With r²SCAN ΔSCF on r²SCAN+rVV10 geometries, we obtain for a surface Zn atom (bonded to 3 O, and to I of the adsorbate; 0.8 Å below the adsorbate-free surface's top heavy atom) beside reacted SiH2I2 (split into SiH2 (on O), I (on Zn) and I (on In)) on amorphous InGaZnO4 with 6.9 OH per nm² (coverage 0.86 per nm²) (remark: its lab check passed, but had no case like this; one small patch, and a learned potential made the glass; the surface is metastable, as it has a lower form; other products may be lower) a core-level Zn 2p3/2 binding-energy shift (relative to the substrate's own line) of 0.51 eV, an initial-state part of the Zn 2p3/2 shift (relative to the substrate's own line) of 0.41 eV and a final-state (screening) part of the Zn 2p3/2 shift (relative to the substrate's own line) of 0.10 eV.

With HSE06 ΔSCF on r²SCAN+rVV10 geometries, we obtain for a surface Zn atom (bonded to O, and to 2 N of the adsorbate; 1.5 Å above the adsorbate-free surface's top heavy atom) beside the adsorbed product of the step Hf(NMe2)3* → Hf(NMe2)2* + NMe2* (earlier: Hf(NMe2)4 dissociates at its bond to NMe2) on clean (10-10) surface of wurtzite ZnO (surface coverage 0.75 nm⁻²) (remark: its lab check passed, but had no case like this; the product may have lower forms) a core-level Zn 2p3/2 binding-energy shift (relative to the substrate's own line) of 1.46 eV.